First-principles data

Crystal & Case & Theory & Remark & Result \\
\hline
O vacancy in the vicinity of the a-InGa$_{3}$Zn$_{2}$O$_{8}$/a-Al$_{2}$O$_{3}$ interface & 3.1 Å from interface 2 in a-Al$_{2}$O$_{3}$, coordinated by 3 Al, E$_{F}$ at the a-InGa$_{3}$Zn$_{2}$O$_{8}$ VBM, chemical potential referenced to O$_{2}$ molecules & HSE06 & one site in one model; not checked against measurements & formation energy (charge +1) 2.18 eV; formation energy (charge 0) 5.71 eV \\
an O vacancy near the interface of amorphous Al2O3 on β-Ga2O3(-201) & 3.4 Å into the amorphous Al2O3 from interface 2, at a site bonded to 3 Al, Fermi level at the VBM of β-Ga2O3, against O2 molecules & HSE06 & one site in one model; not checked against measurements & formation energy (charge +1) 2.92 eV; formation energy (charge 0) 6.67 eV \\
N on O's site in amorphous In-Ga-Zn oxide (In:Ga:Zn = 2:1:1) & at an O site originally bonded to Zn at 1.94 Å, In at 2.12 Å, In at 2.14 Å, In at 2.19 Å, Fermi level at the conduction band minimum, against ½N2 and ½O2 & DD-PBE0 & a learned potential made the glass; not checked against measurements, and a related check on crystals missed; a single hole may be bound too weakly; one site in one model & formation energy (charge 0) 5.15 eV \\
an N vacancy near the interface of pseudomorphic Al0.25Ga0.75N on GaN(0001) & 1.6 Å into the Al0.25Ga0.75N from interface 2, the N face, (000-1), of GaN against Al0.25Ga0.75N, at a site bonded to 1 Al + 3 Ga, Fermi level at the VBM of GaN, against N2 molecules & HISS & one site in one model; not checked against measurements & formation energy (charge +3) -0.22 eV; formation energy (charge +2) 0.68 eV; formation energy (charge +1) 1.51 eV; formation energy (charge 0) 5.12 eV; formation energy (charge -1) 8.90 eV \\
BN* on Al-terminated RuAl(100) & - & RPBE//rev-vdW-DF2 & the same calculation in rev-vdW-DF2 missed its lab check & formation energy (against BH3(g), NH3(g) and H2(g)) 0.02 eV \\
an O vacancy near the interface of SiO2 on 4H-SiC(11-20) & 4.4 Å into the amorphous SiO2 from interface 1, at a site bonded to 2 Si, Fermi level at the VBM of 4H-SiC, against O2 molecules & HSE06 & one site in one model; not checked against measurements & formation energy (charge 0) 4.58 eV \\
MoO(NH2)(OH) adsorbed on Mo/N-terminated β-Mo2N(001) & - & RPBE//rev-vdW-DF2 & the same calculation in rev-vdW-DF2 missed its lab check & formation energy (against Mo(s), NH3(g), H2O(g) and H2(g)) -1.57 eV \\
iPr-amd adsorbed on Al/Ni-terminated NiAl(110) & iPr-amd: N,N'-diisopropylacetamidinate & r2SCAN+rVV10//rev-vdW-DF2 & the same calculation in rev-vdW-DF2 missed its lab check & formation energy (against CH4(g), NH3(g) and H2(g)) 6.23 eV \\
CNCO* on Ru(10$\bar{1}$5) & - & r2SCAN+rVV10//rev-vdW-DF2 & the same calculation in rev-vdW-DF2 missed its lab check & formation energy (against CH4(g), NH3(g), H2O(g) and H2(g)) 3.35 eV \\
CH$_{3}$CCHCCH$_{2}$ on Co/Si-terminated CoSi(100) & - & RPBE//rev-vdW-DF2 & the same calculation in rev-vdW-DF2 missed its lab check & formation energy (against CH4(g) and H2(g)) 6.25 eV \\
N_O in amorphous In-Zn oxide (In:Zn = 1:5) & O site with original O–Zn bond lengths of 1.94, 1.94, 2.03 and 2.14 Å, E$_{F}$ at the CBM, referenced to ½N$_{2}$ and ½O$_{2}$ & r2SCAN & a learned potential made the glass; not checked against measurements, and a related check on crystals missed; a single hole may be bound too weakly; one site in one model & formation energy (charge 0) 4.79 eV \\
cyclo[CH$_{2}$CHCHCHCHCH]* on Mo(321) & - & RPBE//rev-vdW-DF2 & the same calculation in rev-vdW-DF2 missed its lab check & formation energy (against CH4(g) and H2(g)) 5.93 eV \\
N_O in amorphous Ga-Zn oxide (Ga:Zn = 5:1) & in place of an O atom that had three Ga neighbors at 1.83, 1.86 and 1.93 Å, Fermi level at the bottom of the conduction band, with 1/2 N$_{2}$ and 1/2 O$_{2}$ as references & HISS & a learned potential made the glass; not checked against measurements, and a related check on crystals missed; one site in one model & formation energy (charge +1) 6.70 eV \\
PO/θ-CuAl$_{2}$(001) (Al-terminated) & - & r2SCAN+rVV10//rev-vdW-DF2 & the same calculation in rev-vdW-DF2 missed its lab check & formation energy (against H2O(g), PH3(g) and H2(g)) -1.85 eV \\
surface-bound Pt(CH$_{3}$)(CO)$_{2}$ on PtSi (011) in the b < a < c axis setting, Si-terminated & - & rev-vdW-DF2 & this method missed its lab check & formation energy (against Pt(s), CH4(g), H2O(g) and H2(g)) 4.08 eV \\
O interstitial near the amorphous SiO$_{2}$/amorphous InGaZnO$_{4}$ interface & 1.7 Å into the amorphous InGaZnO4 from interface 2, bonded to 1 O at charge +2, bonded to 1 Ga + 1 In + 1 Zn at charge -2, Fermi level at the VBM of amorphous InGaZnO4, against O2 molecules & r2SCAN & one site in one model; not checked against measurements & formation energy (charge +1) 0.64 eV; formation energy (charge 0) 0.87 eV \\
atomic C adsorbed on Ni/Si-terminated NiSi(010) (axes b < a < c) & - & rev-vdW-DF2 & this method missed its lab check & formation energy (against CH4(g) and H2(g)) 1.79 eV \\
N on O's site in amorphous In-Ga oxide (In:Ga = 2:1) & at an O site originally bonded to Ga at 1.92 Å, Ga at 1.94 Å, In at 2.06 Å, Fermi level at the conduction band minimum, against ½N2 and ½O2 & HSE06 & a learned potential made the glass; not checked against measurements, and a related check on crystals missed; one site in one model & formation energy (charge +1) 4.03 eV; formation energy (charge -1) 4.01 eV \\
single N-for-O substitution in an amorphous oxide with cation composition In:Ga:Zn = 2:3:1 & O site with bond lengths of 1.87, 2.04 Å (O–Ga) and 2.26, 2.41 Å (O–In) before defect formation, ε$_{F}$ at the CBM, μ = ½E(N$_{2}$) and ½E(O$_{2}$) & r2SCAN & a learned potential made the glass; not checked against measurements, and a related check on crystals missed; one site in one model; may include the glass's own relaxation & formation energy (charge +1) 5.94 eV; formation energy (charge -1) 3.82 eV \\
amorphous InGaZnO$_{4}$ with one O atom replaced by N & O site originally coordinated by Ga (1.91 Å) and three In (2.14, 2.26, 2.33 Å), E$_{F}$ at the CBM, referenced to ½N$_{2}$ and ½O$_{2}$ & r2SCAN & a learned potential made the glass; not checked against measurements, and a related check on crystals missed; one site in one model; the holes would rather be in the valence band & formation energy (charge +1) 6.26 eV \\
H interstitial near the amorphous Al$_{2}$O$_{3}$/amorphous InGaZnO$_{4}$ interface & distance to interface 1 = 0.8 Å, in a-InGaZnO$_{4}$, CN(O) = 1 at q = +1, CN(Ga) = 1 and CN(Zn) = 1 at q = -1, E$_{F}$ - E$_{VBM}$(a-InGaZnO$_{4}$) = 0, μ referenced to H$_{2}$ molecules & r2SCAN & one site in one model; not checked against measurements & formation energy (charge +1) -2.79 eV; formation energy (charge -1) 3.44 eV \\
an O vacancy near the interface of HfO2 on Si(001) & 3.2 Å into the amorphous HfO2 from interface 2, the lower (001) face of Si against HfO2, at a site bonded to 3 Hf, Fermi level at the VBM of Si, against O2 molecules & HSE06 & one site in one model; not checked against measurements & formation energy (charge +1) 5.59 eV; formation energy (charge 0) 6.65 eV \\
Al(CH3)2 adsorbed on Al-terminated Al3Ti(110) & - & rev-vdW-DF2 & this method missed its lab check; some starts fell apart, so it may be short-lived & formation energy (against Al(s), CH4(g) and H2(g)) 0.46 eV \\
atomic C surface species on the Si-terminated (111) face of CoSi$_{2}$ & - & r2SCAN+rVV10//rev-vdW-DF2 & the same calculation in rev-vdW-DF2 missed its lab check; the surface itself rearranges & formation energy (against CH4(g) and H2(g)) 3.01 eV \\
Al(CH$_{3}$)$_{3}$Cl* on Cu(111) & - & rev-vdW-DF2 & this method missed its lab check & formation energy (against Al(s), CH4(g), HCl(g) and H2(g)) 0.29 eV \\
interstitial N$_{2}$ molecule in 1:1:4 amorphous In-Ga-Zn oxide (ratio In:Ga:Zn) & at a void-edge site hosting molecular N$_{2}$ at q = 0, one N coordinated to Zn at 2.44 Å, the other not metal-coordinated, E$_{F}$ = E$_{C}$, N$_{2}$ gas reference & r2SCAN & a learned potential made the glass; not checked against measurements; without dispersion; one site in one model & formation energy (charge 0) 0.78 eV \\
single N-for-O substitution in an amorphous oxide with cation composition In:Ga:Zn = 1:2:1 & O site, pre-defect bonds 1.84/1.87 Å to Ga and 2.33 Å to Zn, E$_{F}$ = E$_{C}$, vs. ½N$_{2}$ and ½O$_{2}$ & HISS & a learned potential made the glass; not checked against measurements, and a related check on crystals missed; a single hole may be bound too weakly; one site in one model & formation energy (charge 0) 4.53 eV \\
Al(CH$_{3}$)$_{2}$Cl$_{2}$* on Al-terminated Al$_{3}$Ta(110) & - & r2SCAN+rVV10//rev-vdW-DF2 & the same calculation in rev-vdW-DF2 missed its lab check & formation energy (against Al(s), CH4(g), HCl(g) and H2(g)) -2.79 eV \\
single Cl-for-O substitution in an amorphous oxide with cation composition In:Ga:Zn = 2:1:2 & replacing O that had bonds to Ga (1.94 Å), Zn (1.98 and 1.99 Å) and In (2.22 Å), n-type limit (E$_{F}$ at CBM), ½Cl$_{2}$ and ½O$_{2}$ reservoirs & HISS & a learned potential made the glass; not checked against measurements; one site in one model; includes a lasting rearrangement of the glass & formation energy (charge -1) 3.83 eV \\
CH$_{3}$N(CH)NH$_{2}$* on Rh(111) & - & r2SCAN+rVV10//rev-vdW-DF2 & the same calculation in rev-vdW-DF2 missed its lab check; the slab's lower magnetic state isn't used & formation energy (against CH4(g), NH3(g) and H2(g)) 2.57 eV \\
V_O filled by one H in amorphous In-Zn-O, In:Zn = 1:1 & avg. of 4 sites, NN = 1 In + 3 Zn, ε$_{F}$ at CBM, vs. 1/2 O$_{2}$ and 1/2 H$_{2}$ & HSE06 & a learned potential made the glass; not checked against measurements; some of its traps are shallow in r2SCAN, and may ionise in a larger cell & formation energy (charge -1) 4.62 eV \\
CCHNC* on Ni(111) & - & optB88-vdW//rev-vdW-DF2 & the same calculation in rev-vdW-DF2 missed its lab check & formation energy (against CH4(g), NH3(g) and H2(g)) 4.69 eV \\